Calculated properties

interstitial oxygen in amorphous indium gallium zinc oxide (In:Ga:Zn = 5:1:3), at a site where it rests at charge 0 as a peroxide ion, with O bonded to Zn at 2.02 Å, Zn at 2.10 Å, In at 2.23 Å, and O bonded to Zn at 2.00 Å, In at 2.31 Å, Fermi level at the conduction band minimum, against ½O2 by HISS (remark: a learned potential made the glass; not checked against measurements, and a related check on crystals missed; one site in one model) -> energy of formation for charge state 0 0.65 eV, energy of formation for charge state -2 -1.87 eV
low-density a-InGaZnO4 (ρ = 4.75 g/cm³), O atom (bonded to 3 In and 1 Zn; 3.71 Å from the defect) at an O vacancy holding one H (charge -1; as H on metal; the missing O was bonded to 1 In, 1 Ga and 1 Zn; nearest metals In at 2.0 Å, Zn at 2.0 Å, Ga at 2.0 Å, Ga at 3.0 Å and Zn at 3.7 Å) by LAK on r²SCAN geometries (remark: such values missed their lab check; a learned potential made the glass; it may ionize in a larger cell; metals trap two of the electrons, and in HSE06 such forms are almost never as stable as charge +1) -> C_Q(¹⁷O) -2.29 MHz
SiCl2/a-SiO2 with 4.1 surface OH groups per nm², coverage 0.69 per nm², reacted: its Si on 1 O and 1 Si, inserted into a surface bond, and in the surface 1 Si-O bond opened by ωB97M-V//r²SCAN+rVV10 (remark: the same calculation in r2SCAN+rVV10 missed its lab check; one small patch, and a learned potential made the glass; the surface is metastable, as it has a lower form; other products may be lower) -> reactive adsorption energy from the gas (negative if exothermic) -1.84 eV
wurtzite aluminum nitride (P63mc, No. 186), Re atom occupying an Al lattice site (Re_Al), charge +2, 2 unpaired electrons, no free-carrier scattering, 1e20 defects/cm³ by PBEsol (partly with r²SCAN force constants) + T-matrix and Boltzmann transport (remark: the same calculation in r2SCAN missed its lab check on dopants that give free carriers; the defect's scattering is probably a little low; leaves out scattering by the defect's spin or reorientation) -> average defect scattering rate of 2 THz phonons from the force-constant difference alone 1.1 ns⁻¹, average defect scattering rate of 3 THz phonons from the force-constant difference alone 8.5 ns⁻¹, average defect scattering rate of 4 THz phonons from the force-constant difference alone 60 ns⁻¹, average defect scattering rate of 6 THz phonons from the force-constant difference alone 60 ns⁻¹, average defect scattering rate of 8 THz phonons from the force-constant difference alone 81 ns⁻¹, average defect scattering rate of 12 THz phonons from the force-constant difference alone 91 ns⁻¹